First-principles data

DFT-r2SCAN run on tin replacing germanium or silicon at the interface of NiSi0.5Ge0.5(10-1) on Si0.5Ge0.5(111), sheet concentration of 1.88×10¹⁴ atoms/cm² (remark: an idealized interface; this method failed its lab check) finished: electron SBH = 0.30 eV, valence-band Schottky barrier = 0.30 eV
r2SCAN+rVV10 with HSE06 band edges run on single-layer SnO in contact with PdBi2 (remark: this method failed a lab check: a barrier's change between two contacts, against spectra) finished: n-type Schottky barrier height = 1.502 eV, p-type Schottky barrier height = 2.486 eV
r2SCAN with HSE06 band edges run on Er3Si5 on Si(001), with segregated F (remark: this method failed its lab check; 4f levels left out) finished: n-type Schottky barrier height = 0.17 eV, p-type Schottky barrier height = 0.95 eV
r2SCAN+rVV10 with HSE06 band edges run on InGaO3(10-10) [P6_3/mmc] with a Nb3B2(100) [P4/mbm] overlayer (remark: this method failed a lab check: a barrier's change between two metals on one substrate) finished: n-type Schottky barrier height = 0.12 eV, p-type Schottky barrier height = 3.18 eV
r2SCAN with HSE06 band edges run on interface between Ni3Sn4 and AlN(10-10) (remark: this method failed its lab check) finished: n-type Schottky barrier height = 2.77 eV, p-type Schottky barrier height = 2.84 eV
r2SCAN+rVV10 with HSE06 band edges run on SrTiO3(110) [Pm-3m] with a Co2FeSi(110) [Fm-3m] overlayer (remark: this method failed a lab check: a barrier's change between two metals on one substrate) finished: n-type Schottky barrier height = 0.23 eV, p-type Schottky barrier height = 3.11 eV
r2SCAN+rVV10 with HSE06 band edges run on Si3N4(10-10) [P31c] with a MgPd(110) [Pm-3m] overlayer (remark: this method failed a lab check: a barrier's change between two metals on one substrate) finished: n-type Schottky barrier height = 4.72 eV, p-type Schottky barrier height = 1.42 eV
r2SCAN+rVV10 with HSE06 band edges run on Im-3m Nb(110) on Im-3 IrP3(110) (remark: this method failed a lab check: a barrier's change between two metals on one substrate) finished: n-type Schottky barrier height = 1.02 eV, p-type Schottky barrier height = -0.32 eV
r2SCAN with HSE06 band edges run on interface between RhSn2 and InAs(110) (remark: this method failed its lab check) finished: n-type Schottky barrier height = -0.48 eV, p-type Schottky barrier height = 0.73 eV
r2SCAN with HSE06 band edges run on Co on β-Ga2O3(010) (remark: this method failed its lab check) finished: n-type Schottky barrier height = 1.13 eV, p-type Schottky barrier height = 3.05 eV
r2SCAN with hybrid band edges run on a-Y2O3 on top of Si (remark: a learned potential made the glass; this method failed its lab check) finished: CBO (Y2O3 relative to Si) = 1.638 eV, VBO (barrier for holes) = 2.708 eV [expt.: the interface of Si with Y2O3: conduction band offset 3.3 eV (in size, film, XPS), valence band offset 1.6 eV (Si's edge is the higher, film, XPS)]
r2SCAN+rVV10 with HSE06 band edges run on Pm-3m ErMg(100) on P-3m1 La2O3(01-11) (remark: this method failed a lab check: a barrier's change between two metals on one substrate; 4f levels left out) finished: n-type Schottky barrier height = 0.81 eV, p-type Schottky barrier height = 4.46 eV